CaAl2O4(100) (Fd-3m) by r²SCAN (remark: may be polar) -> surface energy 1.7 J m-2
MoSn15Ge8Si7Sb (P1) by r²SCAN -> magnetic moment 0.0 Bohr magnetons per atom